Q: What does DD-r2SCANH with spin-orbit coupling give for CuBS$_2$ (I$\bar{4}$2d, No. 122)?
A: The excess of the least direct gap over the band gap by DD-r2SCANH is 0.00 eV.